Formula & Symmetry & Case & Method & Remark & Result & experiment \\
\hline
Mg2SiO4 & P-3m1 & -1.2% uniaxial strain along [1-100] & DFT-PBEsol & - & lowest optical phonon at the zone centre (negative if imaginary) 143.6 cm⁻¹; mean electronic relative permittivity 2.899; long-wavelength refractive index (mean over directions) 1.703 & unstrained Mg2SiO4 (olivine): refractive index = 1.651 (at 589 nm, mean index) \\
LaHfAu$_{2}$Ga$_{2}$ & P$\bar{6}$m2 & - & PET-OMat-S (machine-learned potential) & - & shear modulus (Hill average) 43.50 GPa; Young's modulus (Hill average) 113.0 GPa; elastic constant C11 181.9 GPa; elastic constant C12 83.34 GPa; elastic constant C13 53.74 GPa; elastic constant C33 124.0 GPa & - \\
B3PAsSb & Imm2 & - & DFT-PBEsol & - & calculated band gap 0.4 eV & - \\
Y$_{4}$C$_{2}$SSe & P$\bar{6}$m2 & - & DFT-PBEsol & - & density of states within about 0.2 eV of the Fermi level 0.068 states/eV per atom; shear modulus (Hill average) 74.47 GPa; Young's modulus (Hill average) 181.9 GPa; elastic constant C11 202.2 GPa; elastic constant C12 61.59 GPa; elastic constant C13 56.58 GPa & - \\
Mo$_{5}$W & Cmmm & - & RPA@r2SCAN & - & energy of formation 0.0 eV/atom & - \\
MgSO4 & I41/amd & - & DFT (LDA) & - & calculated band gap 6.1 eV & - \\
Cd$_{3}$ZnSe$_{4}$ & R3m & - & DFT-PBEsol & doubtful & lattice thermal conductivity along the c axis at 300 K 4.477 W/(m K) & - \\
Al$_{5}$As$_{2}$P$_{3}$ & R3m & +1.5% biaxial strain in the (0001) plane & r2SCAN+D4 & - & energy relative to the unstrained cell 5.592 meV/atom; mean in-plane stress, positive in tension 2.749 GPa & - \\
MgZr$_{3}$N & Pmmm & - & DFT-r2SCAN & - & density of states within about 0.2 eV of the Fermi level 0.500 states/eV per atom; Drude plasma energy (mean over directions) 3.325 eV; resistivity times mean free path, ρλ (mean over directions) 19.28 10⁻¹⁶ Ω m² & - \\
CaHfZrIr$_{2}$ & I$\bar{4}$m2 & - & DFT-PBEsol & - & density of states within about 0.4 eV of the Fermi level 0.625 states/eV per atom; highest zone-centre vibration of the computed cell 244.8 cm⁻¹; energy of mixing from CaHf2Ir2 and CaZr2Ir2 in the I4/mmm structure 0.942 meV/atom & - \\
ScAgCuIn & F$\bar{4}$3m & +2% biaxial strain in the (001) plane, other dimensions held & HISS & - & density of states within about 0.2 eV of the Fermi level 0.292 states/eV per atom; mean Fermi velocity 7.583 10⁵ m/s; energy relative to the unstrained cell 8.599 meV/atom; mean in-plane stress, positive in tension 3.602 GPa & - \\
KLi2F3 & Immm & +1.6% biaxial strain in the (010) plane, other dimensions held & SCAN+rVV10 & - & calculated smallest direct gap 7.773 eV & - \\
Sr$_{4}$ZnCuO$_{6}$ & C2/m & - & SevenNet-l3i5 (machine-learned potential) & without LO-TO splitting & top optical phonon 514 cm-1 & - \\
Ca$_{3}$Sn$_{2}$O$_{7}$ & Cmmm & - & r2SCAN+rVV10 & - & hole mass (harmonic mean over directions) 1.104 m_e & - \\
GaTlF6 & R-3 & - & DFT-PBEsol & - & energy of formation -2.2 eV/atom & - \\
Cd2Zn4S3Se3 & P3m1 & - & mBJ & - & hole mass (harmonic mean over directions) 0.615 m_e & - \\